First-principles data

compound, space group, case, theory, remark, result
orthorhombic Ga2MnPO8, No. 65, -, GGA-PBEsol, -, total magnetic moment per atom 0.18 μB/atom
NiMoO3, R-3, -, r²SCAN, -, total magnetic moment per atom 0.20 μB/atom
tetragonal Co2YP2, No. 139, -, r²SCAN, -, incompressibility 154 GPa
MgPd4Pt4, I4/mmm, -, PET-OMat-S (machine-learned potential), -, heat of formation -0.26 eV atom⁻¹
orthorhombic nickel germanide, No. 62, -1% biaxial strain in the (001) plane, r²SCAN, doubtful, E_strain 2.415 meV per atom
orthorhombic Au5CaSi2, No. 71, -0.5% uniaxial strain along [010], HSE, -, average DOS within approximately ±0.2 eV of the Fermi level 0.255 states/eV per atom
tetragonal PbPd5As, No. 123, -0.8% biaxial strain in the (001) plane, PET-MAD-S 1.6 (machine-learned potential), -, "E_strain 1.291 meV per atom; average in-plane normal stress (+ tensile, − compressive) -1.583 GPa"
rhombohedral AlCr2ScO6, No. 146, -, GGA-PBEsol, -, elastic constant C44 125.2 GPa; maximum local spin moment 2.801 Bohr magnetons; spin-orbit-induced magnetic anisotropy energy (positive for an easy axis) 0.000 meV per atom; magnetocrystalline anisotropy energy density (positive for an easy axis) 0.007 MJ/m³; M_orb for the most magnetic atomic species -0.029 Bohr magnetons; ν (Hill average) 0.295
NbHfPt2Se8, C2/m, -, HSE, -, average DOS within approximately ±0.4 eV of the Fermi level 0.204 states/eV per atom
trigonal CrMo2HfN4, No. 156, -, v2-sregTM, -, average DOS within approximately ±0.2 eV of the Fermi level 0.463 states/eV per atom; spin polarization near the Fermi level 4.47 %; maximum local spin moment 2.407 Bohr magnetons
tetragonal ZnHg2Cd2Te5, No. 119, -, GGA-PBEsol, -, unit cell dimension a 4.541 Å; lattice parameter c 32.08 Å; density ρ 6.675 g/cm³; ⟨d_NN⟩ 2.765 Å
MgCo6GaC2, Fm-3m, -3% uniaxial strain along [111], GGA-PBEsol, -, unit cell dimension a 7.388 Å; density ρ 7.779 g/cm³; ⟨d_NN⟩ 1.993 Å; distance from cobalt to the closest atom in its first coordination shell 1.845 Å; longest Co–neighbour distance in the first coordination sphere 1.849 Å; mean transverse strain ε_trans 1.014 %